Computed values

formula & case & theory & remark & ground-state-site segregation energy from an interstitial site in bulk NiAl (negative if energetically favourable) [eV] \\
\hline
interstitial H at the Σ3 (112)[1-10] symmetric tilt grain boundary in CsCl-type NiAl & one solute atom per 0.80 nm² & PBEsol & not checked against measurements & -0.33 \\